Nb4Mo2Co7 (R3m), +3.6% biaxial strain in the (0001) plane by BEEF-vdW → D(E) averaged from about 0.4 eV below to about 0.4 eV above EF 1.263 states/eV per atom, spin polarization near the Fermi level -9.76 %, highest spin moment of any atom 1.453 μ_B
C3MoTaTi2 (P-1) by r2SCAN meta-GGA → D(E) averaged from about 0.4 eV below to about 0.4 eV above EF 0.416 states/eV per atom
TaPtTe5 (Cmcm), +3% biaxial strain in the (010) plane by DFT-LDA → D(E) averaged from about 0.4 eV below to about 0.4 eV above EF 0.347 states/eV per atom
Co6Ge4Pt (P3m1), ε_biax = +3% in the (0001) plane, all other strains zero by TASK → D(E) averaged from about 0.4 eV below to about 0.4 eV above EF 0.850 states/eV per atom, spin polarization near the Fermi level -60.56 %, highest spin moment of any atom 2.057 μ_B
WGeSi2O8 (P3) by optB88-vdW → D(E) averaged from about 0.4 eV below to about 0.4 eV above EF 0.443 states/eV per atom
S9TaTeW4 (R3m) by rev-vdW-DF2 → D(E) averaged from about 0.4 eV below to about 0.4 eV above EF 0.171 states/eV per atom
Hf3Ru4Zr (C2/m) by HSEsol → D(E) averaged from about 0.4 eV below to about 0.4 eV above EF 0.163 states/eV per atom
CaCo6Hf4Mg3 (Pm) by HISS (remark: doubtful: the average over energy may be far from the value at the Fermi level itself, and can even change the other way) → D(E) averaged from about 0.4 eV below to about 0.4 eV above EF 0.480 states/eV per atom